When lithium promethium samarium selenide (Li<sub>2</sub>PmSmSe<sub>4</sub>) in No. 10 is calculated with r2SCAN, the m<sub>h</sub>* normal to the bc plane is 0.34 m_e, the m<sub>h</sub>* (∥ b) is 1.9 m_e and the hole effective mass along the c axis is 1.9 m_e.
We ran r²SCAN+rVV10 on SrErInCl6 in P-31c and found that its effective hole mass parallel to the ab plane is 1.1 m_e and its hole effective mass along the c axis is 0.97 m_e.
We ran r2SCAN on BiPbO<sub>2</sub>I in No. 63 and found that its hole effective mass along the c axis is 0.55 m_e, its m<sub>h</sub>* (∥ b) is 2.8 m_e and its hole eff. mass (a direction) is 3.5 m_e.
When rubidium thallium neptunium fluoride (RbTl<sub>2</sub>NpF<sub>8</sub>) in No. 119 is calculated with r2SCAN, the effective hole mass parallel to the ab plane is 4.5 m_e and the hole effective mass along the c axis is 7.5 m_e.
We ran r²SCAN+rVV10 on sodium thorium titanium telluride (Na<sub>3</sub>ThTi<sub>2</sub>Te<sub>6</sub>) in No. 12 and found that its hole eff. mass (a direction) is 0.72 m_e, its m<sub>h</sub>* (∥ b) is 1.1 m_e and its effective hole mass along the ab-plane normal is 12 m_e.
When Cs2PbO2 in P-1 is calculated with r²SCAN+rVV10, the hole effective mass m<sub>h</sub>* at 9° from the b* axis is 1.2 m_e, the hole effective mass at 8° from the a axis is 3.5 m_e and the effective hole mass along the ab-plane normal is 33 m_e.
We ran r²SCAN+U on double perovskite MnCoY<sub>2</sub>O<sub>6</sub> and found that its m* of holes at 16° from the c-axis is 2.8 m_e, its m<sub>h</sub>* (∥ b) is 3.6 m_e and its hole effective mass m<sub>h</sub>* at 16° from the (100) normal is 4.0 m_e.
When barium tin sulfide (BaSnS<sub>2</sub>) in No. 31 is calculated with r²SCAN+rVV10, the hole effective mass along the c axis is 0.35 m_e, the hole eff. mass (a direction) is 0.68 m_e and the m<sub>h</sub>* (∥ b) is 1.3 m_e.
When YSc2N3 in P-3m1 is calculated with r2SCAN, the effective hole mass parallel to the ab plane is 0.50 m_e and the hole effective mass along the c axis is 0.48 m_e.
We ran r²SCAN+rVV10 on francium platinum phosphide (Fr<sub>2</sub>PtP<sub>2</sub>) in No. 63 and found that its hole effective mass along the c axis is 0.32 m_e, its hole eff. mass (a direction) is 12 m_e and its m<sub>h</sub>* (∥ b) is 37 m_e.
We ran r²SCAN+rVV10 on C<sub>3</sub>HO<sub>6</sub>Tb in No. 62 and found that its hole eff. mass (a direction) is 1.0 m_e, its hole effective mass along the c axis is 7.6 m_e and its m<sub>h</sub>* (∥ b) is 28 m_e.
When ordered AuI<sub>0.25</sub>Cl<sub>0.75</sub> in No. 35 is calculated with r²SCAN+rVV10, the hole eff. mass (a direction) is 0.40 m_e, the m<sub>h</sub>* (∥ b) is 0.58 m_e and the hole effective mass along the c axis is 15 m_e.
We ran r²SCAN+rVV10 on SrSI in No. 12 and found that its hole effective mass at 11 degrees from the direction perpendicular to the ab plane is 1.4 m_e, its hole effective mass at 11° from the a axis is 2.0 m_e and its m<sub>h</sub>* (∥ b) is 2.2 m_e.
We ran r²SCAN+rVV10 on potassium hafnium sulfide (K<sub>2</sub>HfS<sub>3</sub>) in No. 63 and found that its hole effective mass along the c axis is 0.47 m_e, its m<sub>h</sub>* (∥ b) is 0.81 m_e and its hole eff. mass (a direction) is 19 m_e.
We ran r²SCAN+U on Li3Ni2Fe2O8 in P-1 and found that its hole effective mass m<sub>h</sub>* at 12° to the [111] axis is 0.94 m_e, its hole effective mass m<sub>h</sub>* at 17° to the [1−1−1] axis is 1.4 m_e and its hole effective mass m<sub>h</sub>* at 14° to the [01−1] axis is 5.6 m_e.
When MgTa<sub>2</sub>P<sub>6</sub>O<sub>21</sub> in No. 14 is calculated with r2SCAN, the hole effective mass m<sub>h</sub>* at 4° from the (100) normal is 4.7 m_e, the m* of holes at 4° from the c-axis is 5.5 m_e and the m<sub>h</sub>* (∥ b) is 46 m_e.